Simulation summary

When palladium substituting for gallium in gallium monoarsenide (charge -1, spin 1, about C3v symmetry, nucleus: As with 4 Ga at 2.44 to 2.45 Å, 6.25 Å from the atom with the most spin, mean of 3 alike) is calculated with DFT-HSE06 (remark: the ground state is unsure; sensitive to the k-mesh; the isotropic part lacks core polarization; in a test radical the isotropic part was over 25% off the all-electron value), the isotropic part of the ⁷⁵As hyperfine interaction is 9.67 MHz and the axial component T of the As-75 hyperfine tensor (A∥ = a_iso + 2T) is 2.42 MHz.